First-principles data

rev-vdW-DF2 on r2SCAN+rVV10 geometries run on silicon-rich hydrogenated amorphous silicon nitride (SiN:H) with 13% H (modelled as Si52N56H16), reaction Si-Si + H2 → Si-H + H-Si of one molecule with one Si-Si bond, at one 2.37 Å bond picked as typical, with the attacked Si bonded to 2 N and 2 Si, and the leaving Si to 1 H, 2 N and 1 Si at angles of 100°, 114° and 119° to the bond (remark: barely checked against measurements; the glass is a bond-switching model; other bonds change too; probably about 0.2 eV too low, to judge by coupled cluster on molecules; the highest of 2 saddles; a higher saddle may lie on the way) finished: transition-state energy (relative to the free gas and the empty glass) = 2.74 eV, activation barrier (from the molecule's lowest state beside the bond) = 2.86 eV
PBE0-D3(BJ) on r2SCAN+rVV10 geometries run on hydrogenated a-SiCN containing 21 atom % H (Si46N32C26H28 supercell), reaction Si-N + HCl → Si-Cl + H-N of one molecule with one Si-N bond, at one 1.71 Å bond picked for a low transition state and as typical, with the attacked Si bonded to 1 H and 3 N, and the leaving N to 1 H and 2 Si at angles of 92° and 131° to the bond (remark: barely checked against measurements; the glass is a bond-switching model; this glass's gap and easiest reactions may be those of defects; probably about 0.2 eV too low, to judge by coupled cluster on molecules; the highest of 2 saddles; the attacked bond doesn't fully break) finished: transition-state energy (relative to the free gas and the empty glass) = -0.42 eV, activation barrier (from the molecule's lowest state beside the bond) = 0.18 eV
PBE0-D3(BJ) on r2SCAN+rVV10 geometries run on amorphous-phase GeS2, reaction Ge-S + NH3 → Ge-NH2 + H-S of one molecule with one Ge-S bond, one bond chosen as representative, 2.22 Å long, coordination 4 S at the attacked Ge and 2 Ge at the leaving S, angle at that S 100° (remark: barely checked against measurements; a learned potential made the glass; other bonds change too; probably about 0.2 eV too low, to judge by coupled cluster on molecules; the highest of 2 saddles) finished: transition-state energy (relative to the free gas and the empty glass) = 1.09 eV
r2SCAN on r2SCAN+rVV10 geometries run on amorphous Si44O66 cell representing SiOₓ at x = 1.5, reaction Si-O + H2 → Si-H + H-O of one molecule with one Si-O bond, attack on Si bonded to 3 O and 1 Si at one representative 1.62 Å bond, leaving O bonded to 2 Si, 148° bond angle at that O (remark: barely checked against measurements; the glass is a bond-switching model; probably about 0.2 eV too low, to judge by coupled cluster on molecules) finished: transition-state energy (relative to the free gas and the empty glass) = 2.74 eV, activation barrier (from the molecule's lowest state beside the bond) = 2.69 eV
rev-vdW-DF2//r2SCAN+rVV10 run on hydroxylated monoclinic HfO2(-111), with 2.3 terminal OH and 2.3 bridging OH per nm², reaction O-H* + MgCp2 → O-Mg(C5H5)* + CpH (first ligand exchange), 1.31 nm² surface cell (remark: r2SCAN+rVV10 missed its lab check on barriers; a higher saddle may lie on the way; a lower path may exist; other bonds change too) finished: transition-state energy (relative to the separated reactants) = -0.91 eV, reverse barrier (from the adsorbed products) = 0.89 eV
r2SCAN+rVV10 run on amorphous-phase Al2SiO5, reaction Al-O + HCl → Al-Cl + H-O of one molecule with one Al-O bond, one scissile bond of 1.92 Å selected for a low-lying transition state, with 5 O around the target Al and 3 Al around the leaving O, whose other bonds are at 124° and 127° to it (remark: barely checked against measurements; a learned potential made the glass; probably about 0.2 eV too low, to judge by coupled cluster on molecules; the search is unsure in glasses with a metal) finished: transition-state energy (relative to the free gas and the empty glass) = -0.30 eV, activation barrier (from the molecule's lowest state beside the bond) = 0.35 eV
ωB97M-V//r2SCAN+rVV10 run on α-cristobalite SiO2(101) with 4.9 single silanols per nm², etch step (*O)3Si(OH) + HF(g) + NH3(g) → (*O)3SiF + H2O(g) + NH3(g) (HF replacing OH, with NH3 as the proton's relay), 1.63 nm² cell (remark: r2SCAN+rVV10 missed its lab check on barriers; a higher saddle may lie on the way; the saddle covers only a later part of the step) finished: transition-state energy (relative to the separated reactants) = -0.58 eV
rev-vdW-DF2 on r2SCAN+rVV10 geometries run on amorphous WO3, reaction W-O + HBr → W-Br + H-O of one molecule with one W-O bond, at one 1.69 Å bond picked as typical, with the attacked W bonded to 5 O, and the leaving O to 1 W (remark: barely checked against measurements; a learned potential made the glass; its cells are open ones, with large voids; probably about 0.2 eV too low, to judge by coupled cluster on molecules; the search is unsure in glasses with a metal; the attacked bond doesn't fully break) finished: transition-state energy (relative to the free gas and the empty glass) = 0.62 eV, activation barrier (from the molecule's lowest state beside the bond) = 1.04 eV
rev-vdW-DF2 on r2SCAN+rVV10 geometries run on amorphous-phase Zr2Al2O7, reaction Zr-O + H2 → Zr-H + H-O of one molecule with one Zr-O bond, attack at the Zr of one ZrO7 unit, on a typical 2.21 Å bond whose leaving O is linked to 2 Al and 1 Zr at 97° and 139° to it (remark: barely checked against measurements; a learned potential made the glass; probably about 0.2 eV too low, to judge by coupled cluster on molecules; the search is unsure in glasses with a metal; the attacked bond doesn't fully break; a higher saddle may lie on the way) finished: transition-state energy (relative to the free gas and the empty glass) = 2.51 eV
r2SCAN on r2SCAN+rVV10 geometries run on amorphous-phase Hf2Si2O5N2, reaction Hf-O + NH3 → Hf-NH2 + H-O of one molecule with one Hf-O bond, scissile bond of 1.96 Å chosen to give a low-energy product, attacked Hf center 6-fold coordinated by O, departing O 2-fold by Hf with a bond angle of 147° (remark: barely checked against measurements; a learned potential made the glass; other bonds change too; probably about 0.2 eV too low, to judge by coupled cluster on molecules; the search is unsure in glasses with a metal; the attacked bond doesn't fully break) finished: transition-state energy (relative to the free gas and the empty glass) = 0.19 eV
rev-vdW-DF2 on r2SCAN+rVV10 geometries run on amorphous SiOCN with 11% H (modelled as Si40O40N18C10H14), reaction Si-N + HBr → Si-Br + H-N of one molecule with one Si-N bond, at one 1.69 Å bond picked for a low transition state, with the attacked Si bonded to 2 O and 2 N, and the leaving N to 1 H and 2 Si at angles of 117° and 135° to the bond (remark: barely checked against measurements; the glass is a bond-switching model; probably about 0.2 eV too low, to judge by coupled cluster on molecules; the highest of 2 saddles; the attacked bond doesn't fully break) finished: transition-state energy (relative to the free gas and the empty glass) = 0.11 eV, activation barrier (from the molecule's lowest state beside the bond) = 0.57 eV
r2SCAN on r2SCAN+rVV10 geometries run on amorphous-phase GeSe, reaction Ge-Ge + CH3OH → Ge-OCH3 + H-Ge of one molecule with one Ge-Ge bond, d(Ge–Ge) = 2.52 Å, bond selected for a low-lying TS and product, attacked Ge bonded to 3 Se + 1 Ge, leaving Ge bonded to 2 Se + 2 Ge, angles 96°, 102°, 140° to the bond (remark: barely checked against measurements; a learned potential made the glass; other bonds change too; probably about 0.2 eV too low, to judge by coupled cluster on molecules; a higher saddle may lie on the way) finished: transition-state energy (relative to the free gas and the empty glass) = 1.63 eV, activation barrier (from the molecule's lowest state beside the bond) = 1.26 eV